1. cubic yttria, Ge replacing Y next to N replacing O, charge +1, spin 1/2, on the Y site with 6 O at a mean 2.28 Å, about C1 symmetry, nucleus: Y with 5 O at 2.18 to 2.34 Å and 1 N at 2.61 Å, 2.61 Å from the atom with the most spin: DD-PBE0 on HSE06 geometries (remark: the isotropic part lacks core polarization) ⁸⁹Y Fermi contact coupling a_iso -3.54 MHz, ⁸⁹Y dipolar hyperfine coupling constant T (A∥ = A_iso + 2T) -2.53 MHz
2. monoclinic hafnia, W replacing Hf next to Y replacing Hf, charge 0, spin 1/2, about C1 symmetry, nucleus: Y with 7 O at 2.16 to 2.35 Å, part of the defect, 3.31 Å from the atom with the most spin: PBEsol on HSE06 geometries (remark: hardly checked against measurements for such a metal; the isotropic part lacks core polarization) ⁸⁹Y Fermi contact coupling a_iso -4.65 MHz, ⁸⁹Y dipolar hyperfine coupling constant T (A∥ = A_iso + 2T) -0.39 MHz
3. alpha-aluminum oxide, Y replacing Al next to Zr replacing Al, charge -1, spin 1, about C1 symmetry, nucleus: Y with 6 O at 2.10 to 2.30 Å, part of the defect, 2.7 Å from the atom with the most spin: r²SCAN on HSE06 geometries (remark: hardly checked against measurements for such a metal; the orbital term is left out, and may be large; the isotropic part lacks core polarization) ⁸⁹Y Fermi contact coupling a_iso -6.70 MHz, ⁸⁹Y dipolar hyperfine coupling constant T (A∥ = A_iso + 2T) -3.05 MHz
4. zircon (ZrSiO4), Y replacing Zr next to a H interstitial defect, charge -1, spin 1/2, about C1 symmetry, nucleus: Y with 8 O at 2.22 to 2.50 Å, part of the defect, 3.74 Å from the atom with the most spin: r²SCAN on HSE06 geometries (remark: hardly checked against measurements for such a metal; this charge is never the stable one; the isotropic part lacks core polarization) ⁸⁹Y Fermi contact coupling a_iso 0.15 MHz, ⁸⁹Y dipolar hyperfine coupling constant T (A∥ = A_iso + 2T) -0.06 MHz